DFT results

We ran DFT (r2SCAN) on tetragonal CuInSnSe4(101) (I-4) (remark: may be polar) and found that its surface energy γ is 0.46 J m⁻². We ran r2SCAN+rVV10 on tetragonal Pb2SnO4(100) (P4_2/mbc) and found that its surface energy γ is 0.56 J m⁻². We ran DFT (r2SCAN) on hexagonal GdMgGa(20-21) (P-62m) and found that its surface energy γ is 1.20 J m⁻². We ran DFT (r2SCAN) on the (010) surface of Ti5TaC5 (C2/m) and found that its surface energy γ is 1.78 J m⁻². We ran DFT (r2SCAN) on cubic ScNi(211) (Pm-3m) (spin polarization neglected) and found that its surface energy γ is 1.61 J m⁻². When triclinic Lu17Al6TcO36(1-10) (P1) is calculated with DFT (r2SCAN) (remark: may be polar), the surface energy γ is 1.62 J m⁻². When tetragonal IrGa3(111) (P4_2/mnm) is calculated with DFT (r2SCAN), the surface energy γ is 0.80 J m⁻². When rhombohedral LuFe2Co(02-21) (R-3m) is calculated with DFT (r2SCAN), the surface energy γ is 1.97 J m⁻².